DFT results

crystal, space group, method, bulk modulus K [GPa]
CrCuS4Zr, "Imma, orthorhombic", r2SCAN meta-GGA, 90
Mg3Al4Ir(HPO4)4(PO4)4·8H2O, "P1, triclinic", r2SCAN meta-GGA, 39
Al2EuSe4, "Cccm, orthorhombic", r2SCAN meta-GGA, 35
Mo7ScW24, "Fm-3m, cubic", r2SCAN meta-GGA, 297
Pt5Se4, P21/c, r2SCAN meta-GGA, 144
LiMgSb, F-43m, r2SCAN meta-GGA, 42
FeGaV6, "Pm-3, cubic", r2SCAN meta-GGA, 174
Tl2Cu2GeTe4, Fmm2, r2SCAN meta-GGA, 31
Cu2O4Sr, "I41/a, tetragonal", DFT (PBEsol), 119
ZnIn2SnAs4, I-42m, r2SCAN meta-GGA, 60
Hf2N3Sm, "I4/mmm, tetragonal", r2SCAN meta-GGA, 229
Ga2BiAs, I-42d, r2SCAN+rVV10, 57
BaLa2O4, Pnma, r2SCAN meta-GGA, 88
Ag2HgSnTe4, "I-42m, tetragonal", r2SCAN+rVV10, 44
ZrPtCu4, F-43m, r2SCAN+rVV10, 192
Ni3Ti-type HfPt3, -, r2SCAN meta-GGA, 251